Calculations on the gas-phase DEA channel Ga(OAc) + e⁻ → Ga⁻ + OAc with B2GP-PLYP-D3(BJ)//ωB97X-D3(BJ) (remark: not checked against measurements; an atom's spin-orbit lowering may be too small) yield a thermochemical threshold at 0 K of 4.54 eV.
Calculations on a 3-atom Sn cluster on bare TiN(111), ending in Ti (lowest form found, unreacted with the surface) with RPBE (remark: the same calculation in r2SCAN+rVV10 missed its lab check; a much lower form may have been missed; the program warned about an electronic state; the slab's magnetism may be an artefact) yield an energy released per atom when isolated adatoms aggregate into the cluster (positive if exothermic) of 0.11 eV and a detachment energy of one atom to an isolated adatom of 0.07 eV.